Calculations on a (100)-oriented surface of Mg4CuZn in I422 (13.1 Å film) with optB88-vdW (remark: doubtful: it includes the strain energy of another functional's geometry) yield a γ_surf of 0.93 J/m^2.
Calculations on a (100)-oriented surface of La2Ni4P3 in I-4m2 (5.9 Å film) with DFT-r2SCAN yield an electron work function of 3.67 eV.
Calculations on Ni3AgSn2Bi in Cm with PET-OMat-S (machine-learned potential) yield a formation enthalpy of -0.03 eV/atom.
With SCAN+rVV10, we obtain for MoVS4 in Cm a mean density of states in a window of roughly ±0.2 eV centred on E_F of 0.454 states/eV per atom.
With N12, we obtain for substitutional Pd on the Ni site in Sc2Ni2O7 in Fd-3m (1 in 8) a calculated largest eigenvalue gap in the neighborhood of the Fermi level of 0.625 eV and a calculated gap between the highest occupied and lowest unoccupied levels of 0.625 eV.
Calculations on a neutral Ge vacancy in Mg8SiGe3 in Pm-3m (24-atom cell, from the pure elements) with DFT-HSE06 (remark: doubtful: it includes the strain energy of another functional's geometry) yield an E_f of 2.65 eV.
With r²SCAN+SOC, we obtain for a (110)-oriented surface of ordered Ta0.8Nb0.2Mo in P4/mmm (9.0 Å film) (remark: doubtful) a mean density of states in a window of roughly ±0.2 eV centred on E_F of 0.731 states/eV per atom.
With DFT-PBEsol, we obtain for YTaN2 in Pnma a mean density of states in a window of roughly ±0.4 eV centred on E_F of 0.245 states/eV per atom.
With r²SCAN+SOC, we obtain for the (010) surface of Sc3In2Se6 in C2/m (17.3 Å film) an electron work function of 5.09 eV.
With DFT-PBEsol, we obtain for HfAg8 in I4/mmm a volume of 17.1 A^3/atom.
Calculations on substitutional In on the Ge site in SrPdCuGe2 in I-4m2 (1 in 10) with DFT-PBEsol yield a mean density of states in a window of roughly ±0.4 eV centred on E_F of 0.436 states/eV per atom.
With DFT-r2SCAN, we obtain for the (101) surface of Ta5RhPt4 in P4/mmm (11.1 Å film) a mean density of states in a window of roughly ±0.2 eV centred on E_F of 0.854 states/eV per atom.
Calculations on a neutral S interstitial in AuCu2GaS4 in I-42m (32-atom cell, from the pure elements) with DFT-HSE06 (remark: doubtful: it includes the strain energy of another functional's geometry) yield an E_f of 1.17 eV.
With vdW-DF, we obtain for a neutral N interstitial in Hf2Pd in Fd-3m (24-atom cell) a mean density of states in a window of roughly ±0.4 eV centred on E_F of 1.016 states/eV per atom.
With SCAN+rVV10, we obtain for WAl3 in Pmm2 a mean density of states in a window of roughly ±0.4 eV centred on E_F of 0.312 states/eV per atom.
Calculations on a (100)-oriented surface of TiMo8 in I4/mmm (9.4 Å film) with vdW-DF3-opt1 yield a mean density of states in a window of roughly ±0.2 eV centred on E_F of 0.852 states/eV per atom.